Computed values

Task: estimate the r2SCAN+rVV10 result for LaTeSe2O (P4/nmm, no. 129) (+1.5% (001) biaxial strain).
Answer: electronic density of states near the Fermi level (within about 0.2 eV) 0.164 states/eV per atom